With DFT (PBEsol), we obtain for the band of the O-H stretch of OH bonded to Mo (one mode per cell) at the reacting site after the step O-MoCl4* + H2O → O-MoCl3(OH)* + HCl (earlier: MoCl5 binds at O-H and loses Cl as HCl) on hydroxylated alpha-Al2O3 (0001) carrying 15.3 × 10¹⁴ bridging OH/cm² (1.4 nm² cell) (remark: such values missed their lab check in r2SCAN+rVV10; the product may have lower forms) a harmonic wavenumber of 3562 cm-1.
With HSE06 on r2SCAN geometries, we obtain for a Ga atom (bonded to 4 O at 1.80 to 1.89 Å) (the highest in coupling of 3 such) in amorphous multicomponent oxide with In, Ga and Zn cations in a mole ratio of 1:1:2 (defect-free, quenched sample 8) (remark: such values missed their lab check; a learned potential made the glass) a quadrupole coupling C_Q of ⁷¹Ga of 20.6 MHz.
With HSE06 on r2SCAN geometries, we obtain for a Ga atom (bonded to 5 O; 3.66 Å from the defect) at an O vacancy (charge 0; the missing O was bonded to 3 Ga; nearest metals Ga at 1.4 Å, Ga at 1.7 Å, Ga at 2.3 Å, Ga at 3.0 Å and Ga at 3.6 Å) in Ga2O3 in the amorphous phase (remark: such values missed their lab check; a learned potential made the glass) a quadrupole coupling C_Q of ⁷¹Ga of 20.5 MHz.
Calculations on TDMAHf adsorbed on clean TaC(100) (coverage 0.78 per nm², intact) with rev-vdW-DF2 (remark: the same calculation in r2SCAN+rVV10 missed its lab check) yield an adsorption energy (negative if bound) of -3.17 eV.
With LAK with a full core hole on r2SCAN geometries, we obtain for an O atom (neighbours Ga at 1.87 Å (which has 4 O), Ga at 1.92 Å (5 O), In at 2.10 Å (6 O); 2.48 Å from the defect) at an O vacancy (charge +2; the missing O was bonded to 1 In and 2 Ga; nearest metals Ga at 2.1 Å, In at 2.2 Å, Ga at 2.6 Å, Ga at 2.8 Å and In at 3.6 Å) in amorphous In-Ga-O with In:Ga = 2:1 (remark: such values missed their lab check; a learned potential made the glass; includes a lasting rearrangement of the glass) a shift of the onset of the O K-edge absorption (relative to the same atom without the defect) of 0.06 eV and a shift of the centroid of the O K-edge absorption (relative to the same atom without the defect) of 0.16 eV.
With DFT (PBEsol), we obtain for P42/nmc-phase HfO2 whose cation sites are 6.25% Li and whose O sites are 4.69% vacant, the vacancies compensating the dopant (stress-free, one quasi-random Hf30Li2O61 cell) (remark: the same calculation in r2SCAN+rVV10 missed its lab check; the tetragonal cell is distorted, and is tetragonal only on average) an energy relative to the polar Pca21 phase of -32.2 meV per formula unit.
Calculations on a shorted capacitor of tetragonal (P4mm) PbZr0.5Ti0.5O3 (001) between Al(001) electrodes (16 cation planes thick, ending in (Zr,Ti)O2 below and PbO above, ordered alloy, fcc Al strained to fit the film, abrupt single-domain model, polarized away from the top interface, planes counted from the interface that the polarization points away from) with r2SCAN+rVV10 (remark: not checked against measurements) yield a mean cation Bader charge in cation plane 7 of 1.40 e, a mean cation Bader charge in cation plane 8 of 2.46 e, a mean cation Bader charge in cation plane 9 of 1.40 e, a mean cation Bader charge in cation plane 10 of 2.46 e, a mean cation Bader charge in cation plane 11 of 1.40 e and a mean cation Bader charge in cation plane 12 of 2.46 e.
With r2SCAN with a full core hole, we obtain for an O atom (of a hydroxyl; neighbours Ga at 1.99 Å (which has 5 O), In at 2.25 Å (6 O), In at 2.28 Å (6 O); H at 1.008 Å; 1.01 Å from the defect) at interstitial H (charge +1; as a hydroxyl; nearest metals In at 2.6 Å, In at 2.6 Å, Ga at 2.6 Å, Ga at 2.7 Å and In at 3.0 Å) in amorphous In-Ga-Zn oxide (In:Ga:Zn = 3:2:1) (1 eV broadening, energy scale calibrated to ZnO's measured peak) (remark: such values missed their lab check; a learned potential made the glass) an onset of the O K-edge absorption (where the cross-section reaches 0.25 Mb) of 533.21 eV, a centroid of the O K-edge absorption (over 528 to 548 eV) of 539.60 eV, a peak energy of the O K-edge absorption (1st of 2 peaks) of 535.2 eV and a peak energy of the O K-edge absorption (2nd of 2 peaks) of 540.5 eV.
Calculations on an antiparallel bilayer of CdI2-type CaBr2 in AbC CbA stacking (sites lettered from the bottom, anions in capitals) with DFT-LDA (remark: not checked against measurements) yield an energy relative to AbC AcB stacking of 52.44 meV per unit cell and an interlayer spacing between the facing atomic planes of 3.716 Å.
Calculations on the reaction (CH3)2NNH2* → CH3N(CH2)NH2* + H* on Mo(110) precovered with 2.3 acac per nm² (1.75 nm² cell, acac: acetylacetonate) with harmonic transition-state theory on rev-vdW-DF2 (remark: this method missed its lab check on clean surfaces' barriers; the layer has a lower arrangement that the search missed; may be too fast, as any rise to the separated fragments isn't counted) yield a log10 of the forward rate constant in s⁻¹ (200 °C) of 9.2, a log10 of the forward rate constant in s⁻¹ (300 °C) of 9.9 and a log10 of the forward rate constant in s⁻¹ (400 °C) of 10.3.
Calculations on Se on S's site beside a vacancy of S across the layer in free-standing monolayer 2H-WS2 with dielectric-dependent range-separated hybrid r2SCAN yield a most stable charge with Fermi level in mid gap of 0.00 e, a highest stable charge of 0.00 e and a lowest stable charge of -1 e.
With CCSD(T)//ωB97X-D3(BJ), we obtain for the gas-phase dissociation TeMe(NEt2) → Te(NEt2) + CH3 (remark: not checked against measurements) a bond dissociation energy at 0 K of 2.05 eV.
With r2SCAN meta-GGA, we obtain for an In atom (bonded to 5 O; 3.76 Å from the defect) at an O vacancy holding one H (charge -1; as H on metal; the missing O was bonded to 4 In; nearest metals In at 1.9 Å, In at 2.0 Å, In at 2.3 Å, In at 2.9 Å and Zn at 3.7 Å) in amorphous In-Zn-O with In:Zn = 5:1 (remark: not checked against measurements; a learned potential made the glass; it may ionize in a larger cell; metals trap two of the electrons, and in HSE06 such forms are almost never as stable as charge +1; without the cell's charged background, about 0.2 eV higher per unit of positive charge; with the core hole its sign may differ) an initial-state In 1s binding-energy shift (relative to its element's mean in the defect-free film) of -0.05 eV and an initial-state In 1s binding-energy shift (relative to the same atom without the defect) of -0.42 eV.
With LAK on r2SCAN geometries, we obtain for Zn2SnO4 (P4122) with Sb on 6.25% of the Sn sites (7.7×10²⁰ cm⁻³) (periodic array of neutral dopants, at the undoped r2SCAN lattice, no spin-orbit coupling) (remark: the same calculation in HSE06 missed its lab check) a calculated change in the band gap (undoped host with as many electrons in jellium) of -0.004 eV, a rise of the absorption edge (undoped host with as many electrons in jellium) of 0.940 eV, an optical effective mass (undoped host with as many electrons in jellium) of 0.399 m_e and a unscreened plasma energy (undoped host with as many electrons in jellium) of 1.63 eV.
With r2SCAN meta-GGA, we obtain for an O vacancy in amorphous In-Sn oxide (In:Sn = 9:1) (remark: a learned potential made the glass; not checked against measurements) a standard deviation over sites of the lowest single-hop barrier (charge +2, the vacancy moves) of 0.26 eV.
With rev-vdW-DF2 with HSE06 band edges, we obtain for a K_i center in Al5O12Y3 garnet (with the pure elements as reservoirs) (remark: a lower state may be missing; not checked against measurements) a formation energy with Fermi level in mid gap of 5.31 eV and a most stable charge with Fermi level in mid gap of 1 e.